Calculated properties

silicon-rich hydrogenated amorphous silicon nitride (SiN:H) with 13% H (modelled as Si52N56H16), reaction Si-N + H2O → Si-OH + H-N of one molecule with one Si-N bond, at one 1.75 Å bond picked as typical, with the attacked Si bonded to 1 H and 3 N, and the leaving N to 3 Si at angles of 108° and 125° to the bond by PBE0-D3(BJ) on r²SCAN+rVV10 geometries (remark: the glass is a bond-switching model; the attacked bond doesn't fully break) → calculated band gap E_g at Γ for the transition structure 3.92 eV, calculated product-state energy gap of the cell at the Gamma point 3.91 eV
a-InGaZnO4 obtained at a quenching rate of 3 K ps⁻¹, O atom (bonded to 1 In, 1 Ga and 2 Zn; 2.99 Å from the defect) at interstitial H (charge -1; as H on metal; nearest metals Ga at 1.7 Å, Zn at 1.9 Å, Ga at 2.4 Å, Ga at 2.6 Å and Ga at 3.2 Å) by r2SCAN (remark: not checked against measurements; a learned potential made the glass; usually not the lowest form at this charge; without the cell's charged background, about 0.2 eV higher per unit of positive charge; with the core hole its sign may differ) → initial-state O 1s core-level shift (CLS) from the mean O binding energy in the defect-free film 0.06 eV, initial-state contribution to the O 1s binding energy shift, referenced to the same atom with no defect present -0.07 eV
Si-H bond cleavage in Si(GeH3)F2-H (SiGe cluster model) by aqueous HF, 3 extra explicit H2O, [etchant] = 1 M, associative pathway by LC-ωPBE-D3(BJ)/SMD//B3LYP-D4 (remark: this method missed its lab check; the change with temperature is unreliable) → log10 of the per-bond transition state theory rate in s⁻¹ at 80 °C in 1 M etchant 2.6
S + Cu system (two neutral atoms in free space), for the lowest-energy unrestricted determinant found by scalar-relativistic r²SCAN → excess of α over β electrons at an interatomic distance of 1.8 Å 1
the gas-phase abstraction Ru(C2H5)Cp(CO)2 + NH2 → Ru(CH3CH)Cp(CO)2 + NH3 by PBE0-D3(BJ)//ωB97X-D3(BJ) (remark: the same calculation in ωB97M-V missed its lab check on transition metals' reaction enthalpies) → reaction enthalpy ΔH_r (298 K) -46.6 kJ/mol
HCl* on Al-terminated θ-CuAl2(001) with 13.7 O* per nm² already present, lateral cell area: 1.46 nm² by rev-vdW-DF2 (remark: the surface itself rearranges; the layer rearranges into a lower form than its reference; an adsorbed state may be short-lived; the layer has a lower arrangement that the search missed; may include a further rebuilding of the surface) → shortest Cl–Al bond length between adsorbate and surface 2.62 Å, chlorine–hydrogen bond length in the adsorbate 1.30 Å
2H-tungsten disulfide (space group P63/mmc), C–H defect pair (C_S–H_i), 2H polytype, at the measured lattice, charge -1, C3v symmetry, local vibrational mode: the highest of 4, mainly a stretch of C-H by HSE06 → harmonic wavenumber 3144 1/cm
P21/c monoclinic phase of HfO2 with Sc dopants at 6.25% of cation sites and charge-neutralizing O vacancies at 1.56% of sites, epitaxially strained to the (111) plane of the polar phase at +2% biaxial strain, in its own lowest-energy orientation, single Hf30Sc2O63 SQS by r²SCAN+rVV10 → mean Born dynamical charge of Sc 3.90 e, mean Born dynamical charge of Hf 5.13 e, mean Born dynamical charge of O -2.57 e
P21/c monoclinic phase of Hf0.5Zr0.5O2 with Mg dopants at 3.12% of cation sites and charge-neutralizing O vacancies at 1.56% of sites, epitaxially strained to the (001) plane of the polar phase at -2% biaxial strain, in its own lowest-energy orientation, single Zr16Hf15MgO63 SQS by LDA (remark: not checked against measurements) → shortest cell edge in the pseudocubic setting 4.896 Å, pseudocubic lattice parameter b_pc, with a_pc ≤ b_pc ≤ c_pc 5.084 Å, longest edge of the pseudocubic cell 5.310 Å
HfO2/SiO2 on Si0.5Ge0.5(001) strained to Si, Si atom (bonded to 2 Si at 2.36 to 2.37 Å and 2 Ge at 2.40 Å; 7.4 Å into the Si0.5Ge0.5 from the Si0.5Ge0.5/SiO2 interface at the channel's lower face) in a stack by HSE06 ΔSCF (remark: atoms' shifts narrowly missed their lab check; one small model of the interface; the alloy is an ordered stand-in; the frozen core made Si's shifts 12% too large in test molecules) → Si 2p chemical shift from the average binding energy in the bulk-like region of the Si0.5Ge0.5 0.07 eV
TaC/o-Hf0.5Zr0.5O2/TaC stack in short circuit ((001)-oriented Pca2_1 film, C-terminated (111) electrodes), 8 cation planes thick, ordered alloy, rock-salt TaC strained to fit the film, single domain, polarization counted from cubic fluorite by r²SCAN+rVV10 (remark: the same calculation in HSE06 missed its lab check; an electrode reconstructed; an interface reacted) → electron barrier height for polarization directed away from the interface 2.20 eV, φ_Bn at the interface where P points from the film into the electrode 2.37 eV, Schottky barrier for holes Φ_Bp (P away from the contact) 2.47 eV, E_F − E_V at the interface that the polarisation points towards 2.29 eV
Ru(0001), with a full layer of H in fcc hollows, F atom (in CHF2; bonded to C; one of 2 alike) of reacted CF2 (turned into CHF2 (with H from the slab, on Ru)), coverage 0.99 per nm² by r²SCAN+rVV10 (remark: other products may be lower) → F-C bond distance 1.36 Å, height relative to the topmost heavy atom of the surface before adsorption 3.0 Å
ZrO2 in non-crystalline form, reaction Zr-O + NH3 → Zr-NH2 + H-O of one molecule with one Zr-O bond, single 2.03 Å bond picked for low TS energy, attacked Zr 7-fold coordinated by O, leaving O 3-fold coordinated by Zr with its other bonds at 106° and 110° to this one by PBE0-D3(BJ) on r²SCAN+rVV10 geometries (remark: barely checked against measurements; a learned potential made the glass; other bonds change too; probably about 0.2 eV too low, to judge by coupled cluster on molecules; the search is unsure in glasses with a metal; the attacked bond doesn't fully break) → ΔE‡ (relative to the separated gas molecule and glass) 0.13 eV
amorphous SiO2 with 4.1 OH per nm², intact adsorbed PhSH, coverage 0.69 per nm² by r²SCAN on r²SCAN+rVV10 geometries (remark: one small patch, and a learned potential made the glass; the surface is metastable, as it has a lower form) → adsorbate-induced vacuum level shift relative to the adsorbate-free surface 0.07 eV
the first transition state in the aqueous cleavage of the Ge-Ge bond of GeH(GeH3)(OH)-GeH3 (a cluster model of germanium) by OH⁻, 3 further explicit waters, etchant at 1 mol/L, associative path; at this point: Ge-O forms and H transfer by B3LYP-D4/C-PCM → distance between the central Ge and the leaving Ge 2.436 Å, magnitude of the imaginary frequency ν‡ 872 1/cm, Ge···O distance for the bond being formed 2.474 Å, angle θ between the incipient bond and the bond to the leaving group (LG) 83 degrees
alpha-alumina (space group R-3c), S substituting for O (S_O) by r²SCAN with HSE06 band edges (remark: an unsure finite-size correction; the host's gap may be too narrow) → (2+/4+) defect level above the top of the valence band 1.17 eV, (2+/4+) defect level below the bottom of the conduction band 6.94 eV